Computed values

Calculations on Sc<sub>2</sub>FeCuCo<sub>4</sub>C<sub>2</sub> (space group #139) with LDA yield a density of states within about 0.2 eV of the Fermi level of 0.598 states/eV per atom.

Calculations on Ag<sub>2</sub>La<sub>2</sub>ON<sub>3</sub> (space group #6) with BEEF-vdW yield a density of states within about 0.2 eV of the Fermi level of 0.573 states/eV per atom.

Calculations on the vanadium lead oxide VPbO<sub>2</sub> (space group #166) (+2% uniaxial strain along [11-20]) with PBEsol yield a density of states within about 0.2 eV of the Fermi level of 0.865 states/eV per atom, a mean Fermi velocity of 2.365 10⁵ m/s, a spin polarisation near the Fermi level of 88.75 %, a largest spin moment on one atom of 1.471 μB, an energy relative to the unstrained cell of -0.762 meV/atom and a uniaxial stress, positive in tension of 1.000 GPa.

With LDA (VWN), we obtain for the vanadium iridium silicide V<sub>2</sub>Ir<sub>3</sub>Si (space group #123) a density of states within about 0.2 eV of the Fermi level of 0.676 states/eV per atom.

With HSE06, we obtain for intermetallic Sr<sub>2</sub>Bi<sub>3</sub> (space group #71) (on the lattice of Ba2Bi3) a density of states within about 0.2 eV of the Fermi level of 0.378 states/eV per atom.

With optPBE-vdW, we obtain for Mo<sub>4</sub>InGeC<sub>2</sub> (space group #187) a density of states within about 0.2 eV of the Fermi level of 0.556 states/eV per atom.

With TM, we obtain for the tin germanide SnGe (space group #216) (at 2 GPa) a density of states within about 0.2 eV of the Fermi level of 0.015 states/eV per atom.

With MS2, we obtain for GaAl<sub>2</sub>PBi<sub>2</sub> (space group #156) a density of states within about 0.2 eV of the Fermi level of 0.078 states/eV per atom.

Calculations on Ca3Mg (space group Pm-3m) with PBEsol yield a density of states within about 0.2 eV of the Fermi level of 1.231 states/eV per atom.

With r2SCAN, we obtain for intermetallic LaAg<sub>3</sub>In<sub>2</sub> (space group #65) a density of states within about 0.2 eV of the Fermi level of 0.414 states/eV per atom, a Drude plasma energy (mean over directions) of 5.074 eV and a resistivity times mean free path, ρλ (mean over directions) of 14.70 10⁻¹⁶ Ω m².

Calculations on the copper gallium silicide Cu<sub>2</sub>GaSi (space group #123) (on the lattice of Ni2GaSi) with WC yield a density of states within about 0.2 eV of the Fermi level of 0.362 states/eV per atom.

Calculations on ZrCuSi2 (space group P4/nmm) (on the lattice of ZrCuGe2) with optB88-vdW yield a density of states within about 0.2 eV of the Fermi level of 0.452 states/eV per atom.

Calculations on intermetallic Ir<sub>3</sub>Li (space group #123) (on the lattice of Ir3Zn) with r2SCAN (remark: doubtful) yield a density of states within about 0.2 eV of the Fermi level of 0.673 states/eV per atom.

Calculations on intermetallic CoSn<sub>2</sub> (space group #140) with SG4 yield a density of states within about 0.2 eV of the Fermi level of 0.478 states/eV per atom.

With LDA, we obtain for intermetallic PdAg<sub>2</sub> (space group #164) (on the lattice of PdZn2) a density of states within about 0.2 eV of the Fermi level of 0.319 states/eV per atom and a mean Fermi velocity of 8.985 10⁵ m/s.

Calculations on ScHfMo4 (space group F-43m) with LDA yield a density of states within about 0.2 eV of the Fermi level of 0.721 states/eV per atom.

With TM, we obtain for Ti<sub>4</sub>GaO<sub>2</sub>S (space group #187) a density of states within about 0.2 eV of the Fermi level of 0.675 states/eV per atom.

With HSE06, we obtain for η-Ti<sub>3</sub>N<sub>2</sub> (space group #166) (at 15 GPa) a density of states within about 0.2 eV of the Fermi level of 0.240 states/eV per atom.

With rMS-RPBEl, we obtain for intermetallic HfCoZn (space group #63) (-0.75% uniaxial strain along [100]) a density of states within about 0.2 eV of the Fermi level of 0.524 states/eV per atom, an energy relative to the unstrained cell of 0.513 meV/atom and a uniaxial stress, positive in tension of -1.132 GPa.

With r2SCAN, we obtain for Pt5Li (space group C2/m) a density of states within about 0.2 eV of the Fermi level of 0.852 states/eV per atom.

With rVV10+SOC, we obtain for intermetallic Eu<sub>2</sub>CuZn (space group #160) a density of states within about 0.2 eV of the Fermi level of 2.001 states/eV per atom, a largest spin moment on one atom of 6.581 μB and a largest orbital moment on one atom, in size of 0.313 μB.

Calculations on intermetallic CoNiCuGa<sub>2</sub> (space group #156) with HSE12s+SOC (remark: doubtful: the cell isn't fully relaxed) yield a density of states within about 0.2 eV of the Fermi level of 0.367 states/eV per atom.

With HSE06, we obtain for intermetallic Ti<sub>3</sub>NbAl<sub>4</sub> (space group #6) a density of states within about 0.2 eV of the Fermi level of 0.371 states/eV per atom.

With r2SCAN, we obtain for the lanthanum iron germanide LaFeGe<sub>3</sub> (space group #107) a density of states within about 0.2 eV of the Fermi level of 0.485 states/eV per atom.